DFT results

With hybrid DFT (HSE06), we obtain for Ga₂AlAs₃ (P3m1, No. 156) (biaxially strained by -2.4% in the (10-10) plane, cell otherwise fixed) a computed lowest direct bandgap of 1.602 eV.
Calculations on NbSe2Br2 (C2/m) with DFT-LDA yield a harmonic average of the effective mass of holes over crystal directions of 1.636 m0.
Calculations on Mg3ZnO4 (P2/m) with DFT (PBE) yield a lattice parameter a of 5.232 Å, a unit-cell parameter b of 3.024 Å, a lattice parameter c of 10.02 Å, a D_calc of 4.302 g/cm3, a mean nearest-neighbour (NN) spacing of 2.126 Å and a lattice parameter β (conventional cell) of 100.1 deg.
With WC, we obtain for FeCoB₂ (Pmn2₁, No. 31) a net spin moment of 0.28 Bohr magnetons per atom.
With DFT (r2SCAN), we obtain for a sheet of HfSn3Se6S2 an ionization potential (IP) of 6.49 eV.
With MACE-MPA-0+D3(BJ) (machine-learned potential), we obtain for Sc2InGaO6 (P-3m1) (+0.8% biaxial strain in the (0001) plane) an energy difference ΔE with respect to the unstrained lattice of 1.759 meV/atom and a half-trace of the in-plane stress tensor (compression negative) of 2.807 GPa.
With DFT (PBEsol), we obtain for In₂AlP₂As (P3m1, No. 156) an E_f of -0.27 eV/atom.
Calculations on YScAlN3 (Imm2) with PET-OMat-S+D3(BJ) (machine-learned potential) yield a min. optical phonon freq. at Γ (imag. as negative) of -216.4 1/cm.
With DFT (r2SCAN), we obtain for RuRh (C2, No. 5) (at 4 GPa) a volume per atom of 13.5 Å3/atom.
With PW91, we obtain for a 2D sheet of ordered InTe₀.₅Se₀.₅ (remark: without LO-TO splitting) a highest optical phonon frequency at Γ of 202 1/cm.
Calculations on ZrTiNi₂Si₄ (Pm, No. 6) with PET-OMat-S (machine-learned potential) yield an E_f of -0.57 eV/atom.
Calculations on ordered W₀.₅Mo₀.₅Te₂ (P-6m2, No. 187) with PBE0@PBE yield a computed electronic band gap of 1.78 eV.